Computed values

[hybrid DFT (HSE06)] near-interface oxygen vacancy at the Al2O3/In0.5Ga0.5As(001) interface with cation termination, 5.8 Å into the amorphous Al2O3 from interface 1, the upper cation-terminated (001) face of In0.5Ga0.5As against Al2O3, total charge 0, reaction: the O vacancy + H2 → 2 H on its cations (remark: one path at one site in one model; not checked against measurements): energy of the initial state relative to the neutral site alone and H2 in the gas = 0.97 eV, energy of the transition state relative to the neutral site alone and H2 in the gas = 1.07 eV, energy of the final state relative to the neutral site alone and H2 in the gas = -0.90 eV
[RPBE] ordinary La–O bond in the vicinity of the interface of amorphous La2O3 on amorphous HfO2, 0.9 Å into the amorphous HfO2 from interface 1, total charge 0, reaction: La-O + H2 → La-H + H-O (remark: one path at one site in one model; the H2 is bound to the site; not checked against measurements): energy of the initial state relative to the neutral site alone and H2 in the gas = 1.63 eV, energy of the transition state relative to the neutral site alone and H2 in the gas = 2.08 eV, energy of the final state relative to the neutral site alone and H2 in the gas = 1.82 eV